{"compound": "a-InGaZnO4 (cooling rate 3 K/ps)", "system": "In atom (bonded to 6 O at 2.09 to 2.40 Å), melt-quench model no. 4, without defects", "method": "r2SCAN with semicore states", "remark": "such values missed their lab check, which had only other elements; a learned potential made the glass", "indium-115 quadrupolar coupling C_Q [MHz]": -254}